Computed values

Q: What does transition-state theory on rev-vdW-DF2//r2SCAN+rVV10 (no better than guessing on published processes) give for the initial uptake of MoO2Cl2 with no inhibitor on bare Rh(111) surface relative to amorphous HfO2 with 6.7 OH nm⁻² (precursor at 10 Pa) (remark: this method missed its lab check on sticking probabilities; first steps on ideal surfaces, not a film's selectivity; one patch of a glass that a learned potential made; the limits are for a further step that takes 1 s or no time; this approach missed its lab check on selectivity; uptake on Rh(111) may be too high)?
A: The lower limit of log_10[R_uptake(Rh(111))/R_uptake(HfO2)] at 550 °C is -1.5 and the upper limit of log10(R_Rh(111)/R_HfO2) for uptake at 550 °C is 0.4.